Calculated properties

With PBEsol on HSE06 geometries, we obtain for the (Si_{Hf}–Mg_{Hf}) defect complex in o-HfO2 (Pca21, orthorhombic) (charge -3, spin 1/2, about C1 symmetry, nucleus: O with 3 Hf at 2.07 to 2.14 Å, 2.72 Å from the atom with the most spin) (remark: the electron may be partly the host's own) a ¹⁷O hyperfine coupling (Axx + Ayy + Azz)/3 of -37.7 MHz, an anisotropic ¹⁷O hyperfine coupling constant b (A∥ = a + 2b) of -3.64 MHz, an e²qQ/h for ¹⁷O of -1.20 MHz and a N↑ − N↓ in the atom's Voronoi cell of 0.046 electrons.